crystal  symmetry  system  functional  remark  result
amorphous AlN network  -  one Ne atom, at one cell's bottleneck, in a ring of 4 Al and 4 N atoms, centred 1.24 Å from the nearest atom of the undisturbed glass, closest contact Ne to Al 1.94 Å  r²SCAN on r²SCAN+rVV10 geometries  not checked against measurements; a learned potential made the glass; bonds of the glass change  energy barrier for permeation from the gas phase to the highest saddle point on the most favourable path through the glass 4.19 eV; migration energy Em (deepest site to the peak of the lowest-barrier path across the glass) 3.66 eV
Ti-doped polar orthorhombic Hf0.5Zr0.5O2 (Pca2₁) with Ti on 6.25% of cation sites  -  (111) film at -2% biaxial strain, one quasi-random Hf15Zr15Ti2O64 cell, uniform polarization reversal through the tetragonal structure  DFT (LDA)  the same calculation in r2SCAN+rVV10 missed its lab check; real films switch at far lower fields  Ec (intrinsic, max. path slope, forward) 12.4 MV/cm; intrinsic switching field from the maximum slope of the energy path, backward 10.8 MV/cm
amorphous SiO2 surface with 4.1 OH nm⁻²  -  etch step (*O)2SiF2 + HF(g) + HF(g) → (*O)SiF3 + *OH + HF(g) (HF breaking the Si-O back bond, with a second HF as the proton's relay), at a site where one Si atom starts bonded to F at 1.58, F at 1.58, O at 1.59, O at 1.61 Å, 1.45 nm² cell  rev-vdW-DF2//r²SCAN+rVV10  not checked against measurements; a better way to the gas may need less; one patch of a glass that a learned potential made; one site of one small amorphous model; the reference surface relaxed to a lower form; the surface is metastable, as it has a lower form  product desorption energy 0.68 eV
an isolated pair of neutral Mo and Os atoms  -  lowest electronic state found, the interaction energy over the bare nuclei's repulsion  scalar-relativistic r²SCAN  not checked against measurements  screening function φ(0.35 Å) 0.0812; screening function φ(0.4 Å) 0.0636; screening function φ(0.45 Å) 0.0499; screening function φ(0.5 Å) 0.0391; screening function φ(0.6 Å) 0.0251; screening function φ(0.7 Å) 0.0168
gas-phase dissociative electron attachment e⁻ + BMe2(NH2) → BMe2 + NH2⁻  -  -  B2GP-PLYP-D3(BJ)//ωB97X-D3(BJ)  not checked against measurements  thermodynamic threshold energy at 0 K 5.11 eV
MoO2F2 adsorbed on the Mo(321) surface  -  -  optB88-vdW//rev-vdW-DF2  the same calculation in rev-vdW-DF2 missed its lab check; some starts fell apart, so it may be short-lived  adsorption energy, with more negative values meaning stronger binding -5.16 eV; energy of formation from Mo(s), HF(g), H2O(g) and H2(g) -5.94 eV
C  No. 227  CTB on (111), under 2% compressive biaxial strain in the plane  HSE06 on r²SCAN geometries  not checked against measurements  fault energy per unit area 73.0 mJ/m²
clean m-HfO2(-111)  -  Hf atom (bonded to 4 N, and to 2 O of the surface) of intact adsorbed Hf(NEtMe)4, coverage 0.76 per nm²  PBEsol ΔSCF on r²SCAN+rVV10 geometries  its lab check passed, but had no case like this; its calibration, in a metal, may not carry over; less sure for a transition metal in a compound  Hf 4f7/2 binding energy (referenced to the vacuum level of the adsorbate-free surface, calibrated to one measured line) 20.35 eV
amorphous Al2O3 with 7.2 F per nm²  -  C atom (bonded to 3 H and C; one of 4 alike) of intact adsorbed SiH3(NiPr2), coverage 0.90 per nm²  r²SCAN+rVV10  one small patch, and a learned potential made the glass; the surface is metastable, as it has a lower form; a bond of the surface opens  C-H bond distance 1.09 Å; C–C bond length 1.53 Å; vertical position with respect to the top non-H surface atom prior to adsorption 1.3 Å
monoclinic ZrO2  No. 14  zirconium-site cadmium, with the pure elements as reservoirs  r²SCAN with HSE06 band edges  not checked against measurements  energy of defect formation with the Fermi level at the gap centre 8.29 eV; thermodynamically stable charge state at EF = E_VBM + Eg/2 -2 e
beta-Si3N4  No. 176  silicon-site calcium  DD-RSH-CAM  this charge state isn't settled  closest calcium–nitrogen distance, charge state +4 2.30 Å; Ca dopant offset from the lattice site at q = +4 1.97 Å; closest calcium–nitrogen distance, charge state +1 2.24 Å; Ca dopant offset from the lattice site at q = +1 2.22 Å; closest calcium–nitrogen distance, charge state 0 2.22 Å; Ca dopant offset from the lattice site at q = 0 2.22 Å
In-substituted wurtzite AlN (25% of all cation sites) with neighboring c-plane cation layers filled one by one  -  stress-free, Al36In12N48 cell  hybrid DFT (HSE06)  not checked against measurements  cell parameter a 3.203 Å; lattice parameter c 5.213 Å
third transition state in the aqueous cleavage of the Si-H bond of Si(AsH2)(SiH3)(OH)-H (a cluster model of silicon with arsenic) by OH⁻  -  3 further explicit waters, etchant at 1 mol/L, associative path; at this point: H transfer  B3LYP-D4/C-PCM  -  silicon–hydrogen separation along the bond to the leaving group 3.334 Å; unsigned wavenumber of the imaginary mode 349 cm^-1
gaseous P(tBu)Cl  -  name: (tert-butyl)chlorophosphorus  ωB97M-V//ωB97X-D3(BJ)  not checked against measurements  adiabatic ionisation energy 7.66 eV
amorphous InGaZnO4  -  O atom (bonded to 1 In, 1 Ga and 2 Zn; 3.59 Å from the defect) at an O vacancy (charge +2; the missing O was bonded to 1 In, 1 Ga and 2 Zn; nearest metals Zn at 1.9 Å, Ga at 2.1 Å, Zn at 2.5 Å, In at 3.0 Å and Ga at 3.1 Å)  HSE06 on r²SCAN geometries  such values missed their lab check; a learned potential made the glass  nuclear quadrupole coupling constant C_Q of ¹⁷O 2.66 MHz
TiOsSi  No. 46  r2SCAN structure, axes c < a < b  r²SCAN + SOC  -  Sharvin conductance per unit area through the (001) plane 0.138 ×10¹⁵ S/m²; Sharvin conductance per unit area through the (100) plane 0.265 ×10¹⁵ S/m²; Sharvin conductance per unit area through the (010) plane 0.126 ×10¹⁵ S/m²; Sharvin conductance per unit area through the (110) plane 0.248 ×10¹⁵ S/m²; Sharvin conductance per unit area through the (101) plane 0.215 ×10¹⁵ S/m²; Sharvin conductance per unit area through the (011) plane 0.143 ×10¹⁵ S/m²
wurtzite-type Al0.67Sc0.33N with lanthanum substituted on 16.7% of the cation sites  -  (0001) film at -3% biaxial strain, one quasi-random Al24Sc16La8N48 cell, single domain  DFT (r2SCAN)  not checked against measurements  second-order elastic constant C11 186 GPa; second-order elastic constant C12 124 GPa; second-order elastic constant C13 101 GPa; second-order elastic constant C33 217 GPa; second-order elastic constant C44 39 GPa
gas-phase reaction CHCNH2 → CHCNH + H  -  -  a collision-limit estimate on r²SCAN-D4//PBE0-D3(BJ) with Lindemann falloff  not checked against measurements  log k upper limit (base 10, k in s⁻¹) at 300 °C and 100 Pa N2 -14.8
Mo_5 cluster supported on a WS2 monolayer  -  unreacted with the surface  rev-vdW-DF2  the same calculation in r2SCAN+rVV10 missed its lab check; rests on an intact structure that is metastable against reacting with the surface  energy of the heaped or upright form less the flat-lying form -1.62 eV
amorphous indium gallium zinc oxide with an atomic ratio of In:Ga:Zn = 2:1:3  -  O atom (bonded to 1 In, 1 Ga and 1 Zn; 3.29 Å from the defect) at interstitial H (charge -1; as a hydroxyl; nearest metals Ga at 2.4 Å, Zn at 2.5 Å, Zn at 2.5 Å, In at 2.5 Å and Zn at 2.6 Å)  DFT (r2SCAN)  such values missed their lab check; a learned potential made the glass; it may ionize in a larger cell; metals trap two of the electrons, and in HSE06 such forms are almost never as stable as charge +1; includes a lasting rearrangement of the glass  nuclear quadrupole coupling constant C_Q of ¹⁷O 4.14 MHz; asymmetry parameter η of the electric field gradient tensor 0.66
amorphous indium gallium zinc oxide with an atomic ratio of In:Ga:Zn = 1:3:2  -  O vacancy holding one H (charge 0; as H on metal; the missing O was bonded to 2 In and 1 Ga; nearest metals In at 1.7 Å, In at 2.0 Å, Ga at 2.2 Å, Zn at 3.4 Å and Zn at 3.5 Å)  LAK on r²SCAN geometries  not checked against measurements; a learned potential made the glass; this form is never the stable one in HSE06  RMS field spread σB of the whole In, Ga and H EPR hyperfine pattern about its center of gravity 487.0 mT; rms EPR linewidth ΔB_rms (whole pattern, In, Ga and H hyperfine structure, top-contributing nucleus left out) 46.9 mT; spin participation ratio (as a fraction of a cell of about 170 atoms) 0.036
reaction VCl2(g) + e⁻ → VCl⁺(g) + Cl(g) + 2e⁻  -  -  PBE0-D3(BJ)//ωB97X-D3(BJ)  not checked against measurements  thermodynamic threshold energy at 0 K 12.20 eV
Co(CO)⁺ + SiH3⁻ channel in the electron-impact ion-pair dissociation of gas-phase Co(SiH3)(CO)  -  -  ωB97M-V//ωB97X-D3(BJ)  not checked against measurements  thermodynamic threshold energy at 0 K 7.97 eV
the gas-phase dissociative ionization e⁻ + CH2ClCH2Cl → CH2ClCH2 + Cl⁺ + 2 e⁻  -  parent molecule: 1,2-dichloroethane  ωB97M-V//ωB97X-D3(BJ)  -  thermodynamic threshold energy at 0 K 16.56 eV